DFT results

Within our DFT code (PBEsol), Si: silicon with 3 As added and 2 Si removed, in charge state +2, structure e4be3a is found to have an energy from the start of -0.89 eV.
HfNF (space group Pbcm) was studied in r2SCAN, where its net magnetic moment equals 0.00 μB per atom.
Within PET-MAD, the (210) surface of Nb2TcRhAs2 (space group P21/m) is found to have an adsorption energy of whole N2 by a learned potential, which relaxed the structures of -1.25 eV.
The (001) surface of CsNiRu2As3 (space group Immm) (another cut, no spin) was studied in r²SCAN+rVV10, where its surface energy equals 0.54 J/m².
Within r²SCAN+rVV10, nickel diselenide (NiSe2) (space group P2/m, no. 10) is found to have a density of 6.69 g/cm³, an energy above competing phases of 28 meV/atom, a cohesive energy of 3.76 eV/atom and a states at Fermi level of 0.42 per eV per atom. When NiSe2 (Pa-3) is measured, the density is 6.7948 g/cm³ (300 K).
A (11-2) slab of LaThB2C2 (space group C2/m, no. 12) was studied in r2SCAN, where its surface energy equals 0.91 J/m².
ZnO containing 10^18 Li atoms/cm³, grown at 1100 °C and anion richness 0.3 (0 = anion-poor, 1 = anion-rich) was studied in our DFT code (r²SCAN), where its Fermi level at 300 K equals 1.16 eV, its acceptor level equals 0.234 eV, its log10 of the compensating charge per cm³ equals 17.93 and its supersaturation equals -0.596 eV.
LuSeF (space group Pmmn) was studied in r²SCAN+rVV10, where its net magnetic moment equals 0.00 μB per atom.
Within VASP (PBE), F-terminated Si-face 3C-SiC(111) is found to have a grafting energy of -1.13 eV per site and an ionisation potential of 8.45 eV.
Cs2Ni3Sn5 (space group R-3m, no. 166) was studied in PBE, where its volume equals 35.9 Å³ per atom.
Rh6BeSn5B (space group P-62m, no. 189) was studied in r2SCAN, where its net magnetic moment equals 0.00 μB per atom.
Within RPBE, a (100) slab of palladium diphosphide (PdP2) (space group C2/c, no. 15) is found to have an adsorption energy of C by RPBE of 2.96 eV, an adsorption energy of CH3 by RPBE of -0.20 eV and an adsorption energy of C less that of CH3 by RPBE of 3.16 eV.
A (001) slab of LaDySi (space group Pnma, no. 62) was studied in r2SCAN, where its work function equals 3.01 eV.
Within r2SCAN, LaRh3 (space group R-3m, no. 166) is found to have a density of 10.28 g/cm³, an energy above competing phases of -1 meV/atom, a cohesive energy of 5.61 eV/atom and a states at Fermi level of 0.99 per eV per atom.
A (0001) slab of Hf2SnN MAX phase (space group P6_3/mmc, no. 194) was studied in learned potential, on a structure that it relaxed and DFT didn't, where its adsorption energy of N by a learned potential, which relaxed the structure equals -2.98 eV.
A hydrogen interstitial defect in KZnSb (space group P-6m2, no. 187) was studied in r²SCAN+rVV10, against HSE06's band edges, where its defect's donor level, below the conduction-band bottom equals 1.21 eV, its interstitial hydrogen's acceptor level above the valence-band top equals 0.03 eV and its defect's deepest level, from the nearer band edge equals 0.03 eV.